DFT results

Calculations on an O atom (neighbours Zn at 1.86 Å (which has 4 O), In at 2.11 Å (5 O), In at 2.17 Å (3 O); 2.92 Å from the defect) at an O vacancy holding one H (charge -1; as H on metal; the missing O was bonded to 2 In, 1 Ga and 1 Zn; nearest metals Zn at 2.1 Å, Ga at 2.2 Å, In at 2.6 Å, Ga at 3.2 Å and In at 3.2 Å) in low-density amorphous structure of InGaZnO4 at 4.75 grams per cubic centimetre with r2SCAN (remark: such values missed their lab check; a learned potential made the glass; it may ionize in a larger cell; metals trap two of the electrons, and in HSE06 such forms are almost never as stable as charge +1; includes a lasting rearrangement of the glass) yield an oxygen-17 quadrupolar coupling C_Q of 4.53 MHz and an asymmetry parameter of the nuclear quadrupole interaction of 0.01. With HSE06//r²SCAN+rVV10, we obtain for the reaction O(surface) + H2S(g) → S(surface) + H2O(g) on S-exchanged, initially bare w-ZnO(10-10) (4.5 O nm⁻² replaced) (lateral cell area of 1.34 nm²) (remark: not checked against measurements) a mean ΔE_rxn from zero up to this coverage of -1.07 eV and a ΔEr averaged over the coverage interval starting at 3.0 nm⁻² and ending at this coverage of -0.76 eV. Calculations on Er on Ga's site in GaAl7N8 (Cm) (an ordered alloy) with r2SCAN yield a nearest-neighbour Er–N distance, charge state +1 of 2.12 Å, an off-centre displacement of the Er atom at charge +1 of 0.16 Å, a nearest-neighbour Er–N distance, charge state 0 of 2.14 Å and an off-centre displacement of the Er atom at charge 0 of 0.05 Å. With PBE0-D3(BJ)//ωB97X-D3(BJ), we obtain for dissociative electron attachment to gas-phase WO2(NH2)2 producing WO2(NH2)⁻ and NH2 (remark: not checked against measurements) a 0 K thermochemical threshold energy of 2.56 eV. Calculations on ligand substitution in aqueous medium ([Ta(C2H3O2)(OH)4(H2O)] + C2H4O2 ⇄ [Ta(C2H3O2)2(OH)3] + 2 H2O) (ligand, in any protonation state: acetate) with ωB97M-V/SMD//B3LYP-D4 with 12 explicit outer waters (remark: not checked against measurements, and ωB97M-V/SMD's mean absolute error on binding constants is 1.8 log units) yield a base-10 logarithm of the equilibrium constant at 25 °C of -0.4 and a ΔG° of reaction at 25 °C of 2.2 kJ/mol. Calculations on orthorhombic BaCd2Pt (Cmcm) (after r2SCAN structural relaxation, unit cell with a < c < b) with r2SCAN yield a ballistic-limit conductance per cross-sectional area, current crossing the (001) plane of 0.382 ×10¹⁵ S/m², a ballistic-limit conductance per cross-sectional area, current crossing the (100) plane of 0.441 ×10¹⁵ S/m², a ballistic-limit conductance per cross-sectional area, current crossing the (010) plane of 0.262 ×10¹⁵ S/m², a ballistic-limit conductance per cross-sectional area, current crossing the (110) plane of 0.427 ×10¹⁵ S/m², a ballistic-limit conductance per cross-sectional area, current crossing the (101) plane of 0.434 ×10¹⁵ S/m² and a ballistic-limit conductance per cross-sectional area, current crossing the (011) plane of 0.363 ×10¹⁵ S/m². Calculations on one HF molecule on free-standing monolayer h-BN with a four-atom hole (one N and its three neighbours) whose 6 rim atoms are replaced by O with rev-vdW-DF2 on r²SCAN+rVV10 geometries (remark: r2SCAN+rVV10 missed its lab check on the few such cases measured; partly strain, at r2SCAN+rVV10's lattice constant) yield a transition-state energy ETS for crossing the membrane, relative to the free gas of 0.22 eV and a permeation barrier from the physisorbed state of 0.63 eV. Calculations on a free-standing 2.96 nm thick (100) film of CoAl (Pm-3m) (21 atomic layers, both faces Al-terminated) with r²SCAN on rescaled PBEsol geometries (remark: a lower magnetic state may have been missed) yield a density of states at the Fermi level of 0.305 states/(eV atom).